Simulation summary

Formula, Case, Method, Minimum nonbonded Co(ads)···H(surf) distance [angstrom], Largest change in cobalt-carbon bond length on adsorption [angstrom], Largest Δd(C-C) on adsorption [angstrom]
"CoCp(CO)2 adsorbed on hydroxylated wurtzite ZnO(10-10), with 3.0 terminal OH, 3.0 bridging OH and 3.0 H2O per nm²", "coverage 0.75 per nm², intact", r2SCAN+rVV10, 2.39, 0.036, -0.025